| formula | symmetry | case | measured | method | remark | result |
|---|---|---|---|---|---|---|
| 15R-ZnS | - | Al_{Zn}, 3a position with (x, y, z) = (0, 0, 0.27) | ZnS (phase not stated): defect level below the conduction band 0.074 eV (single crystal, for Al, shallow donor, thermal ionisation energy), defect level below the conduction band 0.1 eV (for Al, donor, Al on Zn site) | HSE06 | further charges may be stable | transition level above valence band (+1/0) 3.38 eV; transition level below conduction band (+1/0) 0.04 eV |
| La₅Rh₂ | C2/c | (100) surface, top layer La, then Rh | - | r²SCAN | - | outer atoms move out from slab middle (La) -0.14 Å |